{"compound": "PdTe2O5", "space_group": "C2/c", "system": "Se replacing Te, 1 of 8 replaced", "method": "r²SCAN", "ΔE_sub [eV]": 0.73}
{"compound": "LaPtGe2", "space_group": "P21/m", "system": "Sn replacing Ge (3-fold site), 1 of 16 replaced", "method": "PET-MAD-S 1.6 (machine-learned potential)", "ΔE_sub [eV]": 0.34}
{"compound": "Hf2SSe3", "space_group": "P2/m", "system": "As replacing S, 1 of 4 replaced", "method": "r2SCAN+D3(BJ)-ATM", "ΔE_sub [eV]": 2.84}
{"compound": "ZnO", "space_group": "P3m1", "system": "Al substituting for Zn (site 4 of 5), 1 in 15", "method": "DFT-LDA", "remark": "doubtful: it includes the strain energy of another functional's geometry", "ΔE_sub [eV]": -2.57}
{"compound": "Rb2LiCdF6", "space_group": "Fm-3m", "system": "K replacing Li, 1 of 4 replaced", "method": "BEEF-vdW", "remark": "doubtful: it includes the strain energy of another functional's geometry", "ΔE_sub [eV]": 1.02}
{"compound": "NbIr", "space_group": "P4/mmm", "system": "Ga substituting for Nb, 1 in 16", "method": "MACE-MPA-0 (machine-learned potential)", "ΔE_sub [eV]": 0.14}
{"compound": "Zr2TaC2N", "space_group": "P3m1", "system": "B replacing C (next to 3 Ta and 3 Zr), 1 of 8 replaced", "method": "HSE", "ΔE_sub [eV]": 0.38}
{"compound": "In2GaP3", "space_group": "Pmm2", "system": "As replacing P (site 4 of 4), 1 of 12 replaced", "method": "HSE", "remark": "doubtful: it includes the strain energy of another functional's geometry", "ΔE_sub [eV]": 0.02}
{"compound": "Sc3TlB", "space_group": "R-3m", "system": "Se substituting for B, 1 in 7", "method": "r²SCAN", "ΔE_sub [eV]": -2.71}
{"compound": "Sc7CoCl12", "space_group": "R-3", "system": "Ti replacing Sc (next to 5 Cl and 1 Co), 1 of 14 replaced", "method": "r2SCAN+rVV10", "remark": "doubtful: it includes the strain energy of another functional's geometry", "ΔE_sub [eV]": 1.19}
{"compound": "Hf3ZrO", "space_group": "P1", "system": "N substituting for O (next to 5 Hf and 1 Zr), 1 in 6", "method": "GGA-PBEsol", "ΔE_sub [eV]": 1.51}
{"compound": "Ni2AgIn", "space_group": "P-3m1", "system": "Sn replacing In (6-fold site), 1 of 9 replaced", "method": "GGA-PBEsol", "ΔE_sub [eV]": -0.56}